First-principles data

clean (10-10) surface of AlN, reaction AsH3(g) → AsH2* + H* (dissociative adsorption; AsH2 goes to the Al atom and H to the N atom) at two bonded surface atoms (bare Al and bare N), periodic cell with a 1.23 nm² cross section by r2SCAN+rVV10 -> As-Al distance at the transition state (a bond that the reaction forms) 2.55 Å, H-N distance at the transition state (a bond that the reaction forms) 1.69 Å, As-H distance at the transition state (a bond that the reaction breaks) 1.63 Å, lower bound on the transition state's imaginary frequency 980 cm-1